Simulation summary

At the HISS level, the (11-20) surface of CdZn3Se3Te (space group P3m1) (8.2 Å film) (remark: doubtful: it includes the strain energy of another functional's geometry) shows a surface energy σ of 0.20 J/m2.
According to PET-OMat-S (machine-learned potential), the (110) Al$_4$NiPtRu$_2$ surface (space group P4/mmm) (4.3 Å film) has a surface energy σ of 1.86 J/m2.
According to PBEsol, the (110) Ta$_3$HfSi$_2$ surface (space group Fmm2) (6.6 Å film) has a surface energy σ of 2.68 J/m2.
According to MS-B86bl, the (100) Zr$_3$Mg surface (space group Pmmn) (10.3 Å film) has a surface energy σ of 1.46 J/m2.
According to r2SCAN, the (11$\bar{2}$0) Al$_3$CuAg surface (space group P$\bar{3}$m1) (8.4 Å film) has a surface energy σ of 0.90 J/m2.
According to r2SCAN, the (100) VTi$_2$C$_3$ surface (space group I4/mmm) (9.0 Å film) has a surface energy σ of 3.56 J/m2.
According to r2SCAN+SOC, the (100) RhBaB surface (space group P4/nmm) (9.7 Å film) (remark: doubtful: it includes the strain energy of another functional's geometry) has a surface energy σ of 1.00 J/m2.
According to sX-LDA, the (010) magnesium titanate surface (space group P$\bar{1}$) (9.7 Å film) (remark: doubtful: it includes the strain energy of another functional's geometry) has a surface energy σ of 1.34 J/m2.
At the PET-OMAD-S (machine-learned potential) level, the (110) AgMg$_3$Sr$_4$ surface (space group P4/mmm) (14.3 Å film) shows a surface energy σ of 0.41 J/m2.
At the MACE-MPA-0 (machine-learned potential) level, the (100) Mo$_2$WNb$_3$ surface (space group Cmmm) (4.5 Å film) (remark: doubtful: the cells may differ in a second way, such as a distortion that only some of them made, so their differences needn't come from the stated change) shows a surface energy σ of 2.43 J/m2.
At the PBEsol level, the (100) Hg$_2$CdS$_3$ surface (space group Imm2) (8.3 Å film) shows a surface energy σ of 0.29 J/m2.
According to PBEsol, the (110) AlFeMnNb surface (space group F$\bar{4}$3m) (10.4 Å film) has a surface energy σ of 2.56 J/m2.